Computed values

Task: estimate the r2SCAN+rVV10 result for a (010) slab of magnesium zinc selenide MgZnSe2 (Pmn21, No. 31) (MgSe termination above MgSe, from the bulk band edges).
Answer: electron affinity χ 3.7 eV